DFT results

r²SCAN run on ordered Ba0.5Sr0.5GaF5 (space group C2, monoclinic) finished: energy of mixing from SrGaF5 and BaGaF5 in the C2/c structure = 2.958 meV/atom